DFT results

With DFT (r2SCAN), we obtain for the chlorine–scandium complex (Cl_O–Sc_Zr) in monoclinic ZrO2 (charge 0, on the O site with 3 Zr at 2.05 to 2.16 Å) an O Bader charge (mean of 2 atoms, 5.0 Å from defect centre) of -1.35 e and a Bader atomic charge at a single O site (distance to defect centre: 5.4 Å) of -1.34 e.
Calculations on an O atom (bonded to 2 Si of the surface) of reacted N2O (split into N2 (with no bond to the surface) and O (on Si)) on (100) surface of Si0.5Ge0.5 with each dimer capped by OH at silicon and H at germanium, the groups alternating sides along the row (coverage 0.82 per nm²) with r2SCAN on r2SCAN+rVV10 geometries (remark: one random arrangement of the alloy; other products may be lower) yield a ground-state Bader charge of O of -1.64 e, a Bader charge on O in the core-hole state, including the charge of the hole of -0.97 e and an extra electrons in the adsorbate's Bader volumes with the core hole relative to the ground state (overestimate of charge transfer) of 0.32.